Computed values

With r2SCAN+rVV10//rev-vdW-DF2, we obtain for the SiH2Br2/Mo(111) adsorption system (remark: the same calculation in rev-vdW-DF2 missed its lab check on binding energies; some starts fell apart, so it may be short-lived) a G_ads (harmonic), 10 Pa, 200 °C of 0.19 eV, a G_ads (harmonic), 10 Pa, 300 °C of 0.43 eV and a G_ads (harmonic), 10 Pa, 400 °C of 0.67 eV. Calculations on the reaction H2(g) + F* → H* + HF(g) (exchange with a surface group; the two bonds swap partners) at a surface Ge atom on fluorine-passivated germanium (111) surface (A = 1.25 nm² per surface cell) with transition-state theory on HSE06-D3(BJ)//r2SCAN+rVV10 with a CCSD(T) cluster correction (remark: not checked against measurements) yield a log rate (base 10, s⁻¹ per free site) with the gas at 1 Torr as the initial state, at 300 °C of -12.3, a log rate (base 10, s⁻¹ per free site) with the gas at 1 Torr as the initial state, at 400 °C of -9.9 and a log rate (base 10, s⁻¹ per free site) with the gas at 1 Torr as the initial state, at 500 °C of -8.1. With PBEsol, we obtain for polar orthorhombic HfO2 (space group 29) with cation-site Y at 12.5% and compensating O vacancies on 3.12% of the O sublattice (no applied stress, one quasirandom Hf28Y4O62 supercell, single-domain homogeneous reversal, Pbcm-mediated, O crossing from one side of the cation planes to the other) (remark: the same calculation in r2SCAN+rVV10 missed its lab check; real films switch at far lower fields) a forward intrinsic coercive field (maximum-slope estimate from the switching path) of 22.9 MV/cm and a theoretical intrinsic coercivity from the steepest slope of the polarization-reversal path, backward of 29.3 MV/cm. Calculations on Al(iPr-amd)I adsorbed on Al/Co-terminated CoAl(110) (iPr-amd: N,N'-diisopropylacetamidinate) with rev-vdW-DF2 (remark: a bond is so stretched that an adsorbate may be little more than its pieces; some starts fell apart, so it may be short-lived) yield a shortest interfacial Al–Co bond, adsorbate Al to surface Co of 2.28 Å, a d_min(Al_ads-Al_surf) of 2.86 Å, a shortest interfacial I–Co bond, adsorbate I to surface Co of 2.60 Å, a shortest interfacial I–Al bond, adsorbate I to surface Al of 3.02 Å, an Al–C bond length in the adsorbate of 2.35 Å and a maximum C–C bond distance in the adsorbate of 1.53 Å. With r²SCAN, we obtain for a Ba-for-Mg substitution (Ba_Mg) in B1 magnesium monoxide a number of unpaired electrons in the +1 charge state of 1 and a number of unpaired electrons in the 0 charge state of 0.0. Calculations on an isolated ZnO(11-20) slab of 10 cation planes built from the P6_3mc wurtzite phase (each face losing 1 O per 29 Å² and gaining 2 F for every O lost) with r2SCAN+rVV10 (remark: not checked against measurements) yield a mean cation–F bond length for 2-coordinate F at the surface of 1.97 Å, an average Bader charge on surface F atoms bonded to 2 cations of -0.76 e, a mean cation–O bond length for 3-coordinate O at the surface of 1.88 Å and an average Bader charge on surface O atoms bonded to 3 cations of -1.22 e. With rev-vdW-DF2, we obtain for the band of the Si-N stretch of N bonded to two C, Hf and Si (mixed with the skeletal bend at N bonded to two C, Hf and Si; one mode per cell) at the reacting site after the step Hf(NEtMe)4 → Hf(NEtMe)3* + NEtMe* on bare Si(100), with buckled dimers (p(2×2)) (1.2 nm² cell) (remark: the product may have lower forms) a harmonic frequency of 600 cm-1. With r2SCAN+rVV10, we obtain for one Ru atom on free-standing monolayer h-BN with a four-atom hole (one N and its three neighbours) (remark: this method missed its lab check) a binding energy at the global-minimum site with respect to the free atom, positive if bound of 8.73 eV, an energy change on moving one Ru atom from the bulk to its most stable site of -2.06 eV and a most favourable site energy, adatom on the perfect sheet taken as zero of -7.84 eV.